## Li2ZrSO6 (R3)
HSE06@PBE results
calculated bandgap: 4.89 eV

## GeBi2Sb2Te7 (P-3m1), (0001) in-plane biaxial strain of +1.5%, no out-of-plane cell relaxation
HSE06@PBE results
remark: doubtful: the step to a band edge, which was taken from another method's bands, may not hold here
calculated bandgap: 0.44 eV

## wurtzite BP (P63mc)
GW (G₀W₀@PBEsol) results
calculated bandgap: 1.62 eV
measured: BP (F-43m): band gap = 2.0 eV (298 K)

## tetragonal silicon(IV) sulfide (I-42d), (001) in-plane biaxial strain of -1.5%
DFT-r2SCAN results
calculated bandgap: 3.45 eV